Computed values

Crystal  System  Functional  Remark  Result
reaction Ir(EtCp)(cod)* → Ir(cyclo[CCH2CH2CHCHCH2CH2CH])(EtCp)* + H* on Ir(111) precovered with 5.6 NH per nm²  1.61 nm² cell, cod: 1,5-cyclooctadiene  r2SCAN+rVV10//rev-vdW-DF2  the same calculation in rev-vdW-DF2 missed its lab check on clean surfaces' barriers; the layer has a lower arrangement that the search missed; the layer rearranges into a higher form than its reference, and a lower one may exist; the search may have missed a lower arrangement of the layer; any barrier to entering the layer is left out  TS energy vs. gas-phase reactant -0.24 eV
amorphous gallium zinc oxide with an atomic Ga:Zn ratio of 1:1  O atom (bonded to 2 Ga and 1 Zn at 1.85 to 1.96 Å), defect-free, quenched sample 2  DFT (r2SCAN)  such values missed their lab check; a learned potential made the glass  ¹⁷O C_Q 4.65 MHz; EFG tensor asymmetry 0.45
α-cristobalite SiO2(101) with 4.9 single silanols per nm²  reaction O-Sn(NMe2)3* + NH3 → O-Sn(NH2)(NMe2)2* + HNMe2 (co-reactant's ligand exchange; following O-H* + Sn(NMe2)4 → O-Sn(NMe2)3* + HNMe2; the grafted Sn is bonded to one O of the surface), 1.63 nm² cell  transition-state theory on ωB97M-V//r2SCAN+rVV10  r2SCAN+rVV10 missed its lab check on barriers; the products lie above the transition state  log10 k_ads→TS (k in s⁻¹) at 300 °C 7.6; log10 k_ads→TS (k in s⁻¹) at 400 °C 8.2
Sc:ZrO2, monoclinic P21/c, with Sc on 6.25% of cation sites, compensating V_O on 1.56% and uncompensated V_O on 3.12% of O sites  stress-free, one quasi-random Zr30Sc2O61 cell  DFT-PBEsol  not checked against measurements  short lattice constant of the pseudocubic cell 5.131 Å; middle pseudocubic lattice parameter 5.189 Å; long-axis lattice parameter of the pseudocubic cell 5.290 Å